Calculated properties

| Formula | Functional | Remark | Thermochemical threshold at 0 K [eV] |
|---|---|---|---|
| gas-phase ion-pair formation e⁻ + Te(NEt2)(OH) → Te(NEt2)⁺ + OH⁻ + e⁻ | PBE0-D3(BJ)//ωB97X-D3(BJ) | not checked against measurements; a ground state's spin is unsure | 8.29 |
| gas-phase ion-pair formation e⁻ + CrO2H(NMe2) → CrO2(NMe2)⁺ + H⁻ + e⁻ | ωB97M-V//ωB97X-D3(BJ) | not checked against measurements; unsure, as CCSD(T) disagrees; the double hybrid and the other functionals disagree; spin-contaminated | 10.30 |
| gas-phase dissociative electron attachment e⁻ + CrO2(OEt)2 → CrO2(OEt)⁻ + OEt | ωB97M-V//ωB97X-D3(BJ) | not checked against measurements; the double hybrid and the other functionals disagree; a structure keeps a stray imaginary mode | 0.08 |
| the gas-phase dissociative ionization e⁻ + Ta(NMe2)4 → Ta(NMe2)3 + NMe2⁺ (rearranged) + 2 e⁻ | r²SCAN-D4//ωB97X-D3(BJ) | not checked against measurements | 9.44 |